1. Ta4Mo (space group I4/mmm), (001) surface, t_film = 8.2 Å: HSEsol near-Fermi-level density of states (DOS, window half-width ≈ 0.2 eV) 0.720 states/eV per atom
2. NbCoP (space group Pnma), (010) surface, t_film = 7.1 Å: mBEEF near-Fermi-level density of states (DOS, window half-width ≈ 0.2 eV) 0.861 states/eV per atom
3. Pt2Cu (space group Cmcm), (100) surface, t_film = 5.6 Å: DFT-r2SCAN near-Fermi-level density of states (DOS, window half-width ≈ 0.2 eV) 1.266 states/eV per atom
4. AuAg4Sn, (010) film, about 9 Å thick (on the ordered crystal's own axes), with Ga for the outermost Sn: DFT-r2SCAN (remark: doubtful) near-Fermi-level density of states (DOS, window half-width ≈ 0.2 eV) 0.382 states/eV per atom
5. Pd3Sb2 (space group Ibam), (010) surface, t_film = 21.7 Å: rMS-RPBEl near-Fermi-level density of states (DOS, window half-width ≈ 0.2 eV) 0.386 states/eV per atom
6. ZrTa3Ga2 (space group Fmm2), (110) surface, t_film = 8.9 Å: BEEF-vdW near-Fermi-level density of states (DOS, window half-width ≈ 0.2 eV) 0.820 states/eV per atom
7. RuPt (space group P-6m2), (11-20) surface, 6.9 Å film: DFT-r2SCAN near-Fermi-level density of states (DOS, window half-width ≈ 0.2 eV) 1.438 states/eV per atom
8. CoAl5 (space group P-3m1): PBEsol+SOC near-Fermi-level density of states (DOS, window half-width ≈ 0.2 eV) 0.461 states/eV per atom, maximum spin magnetic moment on a single atom 0.559 μ_B, highest atom-resolved orbital moment mL in absolute value 0.018 μ_B
9. Ti8Ta (space group I4/mmm), (110) surface, t_film = 6.1 Å: DFT-PBEsol near-Fermi-level density of states (DOS, window half-width ≈ 0.2 eV) 2.036 states/eV per atom
10. Ag2CuAl4 (space group Imm2): BEEF-vdW near-Fermi-level density of states (DOS, window half-width ≈ 0.2 eV) 0.344 states/eV per atom
11. Zr4IrGa (space group I422), (100) surface, t_film = 13.2 Å: DFT-HSE06 near-Fermi-level density of states (DOS, window half-width ≈ 0.2 eV) 0.728 states/eV per atom
12. BaPd2Sn2 (space group P4/nmm), (100) surface, t_film = 7.1 Å: r²SCAN+D3(BJ)-ATM near-Fermi-level density of states (DOS, window half-width ≈ 0.2 eV) 0.702 states/eV per atom